Calculated properties

At the r2SCAN level, an O atom (bonded to 1 In and 2 Ga at 1.82 to 2.07 Å) in indium gallium oxide (amorphous, 1 In per 5 Ga) (defect-free, quenched sample 1) (remark: such values missed their lab check; a learned potential made the glass) shows a ¹⁷O QCC (C_Q) of 4.98 MHz and an asymmetry parameter η of the electric field gradient tensor of 0.67.
At the LAK on r2SCAN geometries level, an O atom (bonded to 2 Ga and 1 Zn; 3.00 Å from the defect) at an O vacancy (charge +2; the missing O was bonded to 1 In, 1 Ga and 1 Zn; nearest metals Zn at 1.7 Å, In at 2.3 Å, Ga at 2.3 Å, Ga at 3.3 Å and Zn at 3.5 Å) in low-density amorphous InGaZnO₄ (4.75 g/cm³) (remark: such values missed their lab check; a learned potential made the glass) shows a ¹⁷O QCC (C_Q) of 3.67 MHz.
According to r2SCAN, an O atom (bonded to 3 Ga; 2.43 Å from the defect) at interstitial H (charge -1; as H on metal; nearest metals Ga at 1.7 Å, Ga at 1.8 Å, Ga at 2.6 Å, Ga at 3.2 Å and Ga at 3.4 Å) in amorphous Ga₂O₃ (remark: such values missed their lab check; a learned potential made the glass; usually not the lowest form at this charge) has a ¹⁷O QCC (C_Q) of 5.92 MHz and an asymmetry parameter η of the electric field gradient tensor of 0.50.
At the r2SCAN level, an O atom (bonded to 3 In; 3.49 Å from the defect) at an O vacancy (charge 0; the missing O was bonded to 2 In and 1 Ga; nearest metals In at 1.6 Å, In at 1.8 Å, In at 2.7 Å, Ga at 2.8 Å and Ga at 3.4 Å) in amorphous In-Ga-Zn-O (In:Ga:Zn = 2:1:1) (remark: such values missed their lab check; a learned potential made the glass) shows a ¹⁷O QCC (C_Q) of 4.28 MHz and an asymmetry parameter η of the electric field gradient tensor of 0.29.
According to LAK on r2SCAN geometries, an O atom (bonded to 3 In at 2.09 to 2.18 Å) in amorphous In-Ga-Zn-O (In:Ga:Zn = 10:1:1) (defect-free, quenched sample 1) (remark: such values missed their lab check; a learned potential made the glass) has a ¹⁷O QCC (C_Q) of 4.26 MHz.
At the r2SCAN level, an O atom (bonded to 1 In, 2 Ga and 1 Zn at 1.86 to 2.25 Å) in amorphous In-Ga-Zn-O (In:Ga:Zn = 4:2:3) (defect-free, quenched sample 6) (remark: such values missed their lab check; a learned potential made the glass) shows a ¹⁷O QCC (C_Q) of -2.36 MHz and an asymmetry parameter η of the electric field gradient tensor of 0.86.
According to LAK on r2SCAN geometries, an O atom (bonded to 2 In and 1 Ga; 3.23 Å from the defect) at an O vacancy (charge 0; the missing O was bonded to 4 In; nearest metals In at 1.9 Å, In at 2.1 Å, In at 2.2 Å, Ga at 3.3 Å and In at 3.6 Å) in amorphous In-Ga oxide (In:Ga = 1:2) (remark: such values missed their lab check; a learned potential made the glass) has a ¹⁷O QCC (C_Q) of 4.59 MHz.
According to LAK on r2SCAN geometries, an O atom (bonded to 3 In at 2.04 to 2.21 Å) in amorphous In₂O₃ (defect-free, quenched sample 4) (remark: such values missed their lab check; a learned potential made the glass) has a ¹⁷O QCC (C_Q) of -4.05 MHz.
According to r2SCAN, an O atom (bonded to 3 In and 1 Zn; 3.63 Å from the defect) at an O vacancy (charge 0; the missing O was bonded to 1 In and 3 Zn; nearest metals In at 1.7 Å, Zn at 1.7 Å, Zn at 1.7 Å, Zn at 2.6 Å and Zn at 3.3 Å) in amorphous In-Zn oxide (In:Zn = 1:1) (remark: such values missed their lab check; a learned potential made the glass) has a ¹⁷O QCC (C_Q) of -2.79 MHz and an asymmetry parameter η of the electric field gradient tensor of 0.43.
According to LAK on r2SCAN geometries, an O atom (bonded to 2 Ga and 1 Zn; 2.54 Å from the defect) at interstitial H (charge -1; as a hydroxyl; nearest metals Zn at 2.3 Å, Zn at 2.4 Å, Ga at 2.4 Å, Zn at 2.7 Å and Zn at 2.9 Å) in amorphous In-Ga-Zn oxide (In:Ga:Zn = 1:3:6) (remark: such values missed their lab check; a learned potential made the glass; metals trap two of the electrons, and in HSE06 such forms are almost never as stable as charge +1) has a ¹⁷O QCC (C_Q) of 4.37 MHz.
According to LAK on r2SCAN geometries, an O atom (bonded to 1 In and 2 Ga; 3.74 Å from the defect) at interstitial H (charge -1; as H on metal; nearest metals Ga at 1.8 Å, In at 1.9 Å, Ga at 2.8 Å, In at 3.1 Å and In at 3.3 Å) in amorphous In-Ga-Zn-O (In:Ga:Zn = 2:2:1) (remark: such values missed their lab check; a learned potential made the glass; usually not the lowest form at this charge) has a ¹⁷O QCC (C_Q) of 5.23 MHz.
According to HSE06 on r2SCAN geometries, an O atom (bonded to 1 In and 2 Ga at 1.84 to 2.19 Å) in amorphous In-Ga-Zn-O (In:Ga:Zn = 1:3:2) (defect-free, quenched sample 5) (remark: such values missed their lab check; a learned potential made the glass) has a ¹⁷O QCC (C_Q) of 4.53 MHz.
At the r2SCAN with semicore states level, an O atom (bonded to 4 In at 2.08 to 2.35 Å) in indium gallium oxide (amorphous, 3 In per 1 Ga) (defect-free, quenched sample 3) (remark: such values missed their lab check; a learned potential made the glass) shows a ¹⁷O QCC (C_Q) of 4.10 MHz.
At the r2SCAN with semicore states level, an O atom (bonded to 1 In and 3 Zn at 1.87 to 2.25 Å) in amorphous In-Ga-Zn oxide (In:Ga:Zn = 3:1:2) (defect-free, quenched sample 5) (remark: such values missed their lab check; a learned potential made the glass) shows a ¹⁷O QCC (C_Q) of 1.75 MHz.
At the LAK on r2SCAN geometries level, an O atom (bonded to 1 In and 3 Zn; 3.00 Å from the defect) at interstitial H (charge +1; as a hydroxyl; nearest metals Zn at 2.3 Å, Zn at 2.4 Å, Zn at 2.4 Å, Zn at 2.6 Å and Zn at 2.6 Å) in indium zinc oxide (amorphous, 1 In per 3 Zn) (remark: such values missed their lab check; a learned potential made the glass) shows a ¹⁷O QCC (C_Q) of 1.25 MHz.
At the HSE06 on r2SCAN geometries level, an O atom (bonded to 1 Ga and 2 Zn; 3.08 Å from the defect) at an O vacancy holding one H (charge +1; as H on metal; the missing O was bonded to 2 In and 1 Zn; nearest metals In at 1.9 Å, In at 2.2 Å, Zn at 3.0 Å, Ga at 3.2 Å and In at 3.7 Å) in amorphous In-Ga-Zn-O (In:Ga:Zn = 3:1:1) (remark: such values missed their lab check; a learned potential made the glass; includes a lasting rearrangement of the glass; the sign means little, as η is near 1) shows a ¹⁷O QCC (C_Q) of -4.29 MHz.
At the r2SCAN level, an O atom (bonded to 1 In and 2 Ga; 3.53 Å from the defect) at interstitial H (charge +1; as a hydroxyl; nearest metals Ga at 2.4 Å, Zn at 2.7 Å, In at 2.7 Å, Ga at 2.8 Å and In at 3.0 Å) in amorphous In-Ga-Zn-O (In:Ga:Zn = 1:2:1) (remark: such values missed their lab check; a learned potential made the glass) shows a ¹⁷O QCC (C_Q) of 5.65 MHz and an asymmetry parameter η of the electric field gradient tensor of 0.39.
According to LAK on r2SCAN geometries, an O atom (bonded to 1 In and 3 Zn at 1.85 to 2.20 Å) in amorphous In-Ga-Zn-O (In:Ga:Zn = 1:1:4) (defect-free, quenched sample 2) (remark: such values missed their lab check; a learned potential made the glass) has a ¹⁷O QCC (C_Q) of 1.79 MHz.
According to HSE06 on r2SCAN geometries, an O atom (bonded to 1 Ga and 3 Zn; 2.76 Å from the defect) at interstitial H (charge -1; as a hydroxyl; nearest metals Zn at 2.5 Å, Ga at 2.6 Å, Zn at 2.6 Å, Zn at 2.6 Å and Zn at 2.6 Å) in gallium zinc oxide (amorphous, 1 Ga per 1 Zn) (remark: such values missed their lab check; a learned potential made the glass; it may ionize in a larger cell; metals trap two of the electrons, and in HSE06 such forms are almost never as stable as charge +1; includes a lasting rearrangement of the glass) has a ¹⁷O QCC (C_Q) of -2.50 MHz.